Calculated properties

Calculations on Zr2FeSi2 (C2/m) (-0.5% uniaxial strain along [001]) with MS0 yield a density of states within about 0.2 eV of the Fermi level of 0.445 states/eV per atom.
Calculations on BaAgNiAl₅ (Imm2, No. 44) with DFT (LDA) yield a density of states within about 0.2 eV of the Fermi level of 0.306 states/eV per atom.